{"compound": "α′-CoFe", "system": "Zn(Fe), 1 out of 16", "method": "r2SCAN meta-GGA", "N(E) within ~0.4 eV of EF [states/eV per atom]": 0.312, "spin polarization P close to the Fermi level [%]": -13.17, "net μ_spin per cell [μB]": 72.78, "largest local spin magnetic moment μ_spin [μB]": 3.091}
{"compound": "Ti2W4CN5", "space_group": "P3m1", "system": "B substituting for C, 1 in 4", "method": "r2SCAN+SOC", "N(E) within ~0.4 eV of EF [states/eV per atom]": 0.424}